1. Sc$_{6}$Se$_{2}$Te$_{7}$ (space group C2/m): PET-OMat-S+D3(BJ) (machine-learned potential) (remark: without LO-TO splitting) ω$_{max}$(Γ) 263 cm⁻¹
2. NaMoS3 (space group Pm-3m), 1.5 GPa: MACE-MPA-0 (machine-learned potential) (remark: without LO-TO splitting) ω$_{max}$(Γ) 347 cm⁻¹
3. zirconium diboride (space group P6/mmm), on the lattice of AlB2: GGA-PBE (remark: without LO-TO splitting) ω$_{max}$(Γ) 959 cm⁻¹
4. AlLuN$_{4}$Sc$_{2}$ (space group I$\bar{4}$m2): PET-MAD-S 1.6 (machine-learned potential) (remark: without LO-TO splitting) ω$_{max}$(Γ) 641 cm⁻¹
5. BiCu$_{3}$InNi$_{3}$ (space group Pm): SevenNet-l3i5 (machine-learned potential) (remark: doubtful: it relaxed to a cell whose proportions differ from the given one's by over 8%; without LO-TO splitting) ω$_{max}$(Γ) 235 cm⁻¹
6. AgCo$_{4}$Rh (space group P$\bar{6}$): MACE-MPA-0 (machine-learned potential) (remark: without LO-TO splitting) ω$_{max}$(Γ) 215 cm⁻¹
7. CuCoPtNi (space group Pmmm): PET-OMat-S (machine-learned potential) (remark: without LO-TO splitting) ω$_{max}$(Γ) 235 cm⁻¹
8. BiSe$_{2}$Tl (space group R$\bar{3}$m): r²SCAN (remark: without LO-TO splitting) ω$_{max}$(Γ) 148 cm⁻¹